According to DFT (r2SCAN), Ca₅MnP₄ (Cm, No. 8) (T = 300 K) has a lattice thermal conductivity (a) of 1.2 W/(m K), a lattice thermal conductivity (b) of 1.7 W/(m K) and a lattice thermal conductivity (c) of 1.3 W/(m K).

According to DFT (r2SCAN), MgTa₂O₆ (Pmn2₁, No. 31) (T = 300 K) has a lattice thermal conductivity of 5.3 W/(m K), an isotopically pure lattice thermal conductivity of 5.3 W/(m K), a lattice thermal conductivity in 100 nm grains of 4.2 W/(m K), a lattice thermal diffusivity of 2.0 mm²/s, an isochoric heat capacity of 2.65 MJ/(m³ K) and a heat capacity weighted anharmonic linewidth percent of frequency of 3.0.